{"formula": "uncovered (110) face of molybdenum", "case": "surface Mo atom (bonded to 10 Mo, and to C of the adsorbate; 0.1 Å above the adsorbate-free surface's top heavy atom) beside intact adsorbed CF3, θ = 0.89 nm⁻²", "xc": "r²SCAN+rVV10", "shortest bond length Mo-Mo [Å]": 2.70, "longest bond length Mo-Mo [Å]": 3.16, "bond length Mo-C (to the adsorbate) [Å]": 2.22}